The Ge_Ga defect (site 4 of 4) in ordered Ga0.8Al0.2As0.2Sb0.8 (R3m) (Ge doping level: 25%) was studied in OFR2, where its density of states within about 0.4 eV of the Fermi level equals 0.214 states/eV per atom.

Within r2SCAN, Co11Pd3Ni2 (Pm) is found to have a density of states within about 0.4 eV of the Fermi level of 0.807 states/eV per atom, a spin polarisation near the Fermi level of -68.35 % and a largest spin moment on one atom of 2.091 μB.

Within r2SCAN+rVV10, C3CrTa2 (P-3m1) is found to have a density of states within about 0.4 eV of the Fermi level of 0.286 states/eV per atom, a spin polarisation near the Fermi level of 10.89 % and a largest spin moment on one atom of 2.317 μB.

Within r2SCAN, Ni5Cu2Ga (I4/mmm) is found to have a density of states within about 0.4 eV of the Fermi level of 0.710 states/eV per atom, a spin polarisation near the Fermi level of -42.40 % and a largest spin moment on one atom of 0.548 μB.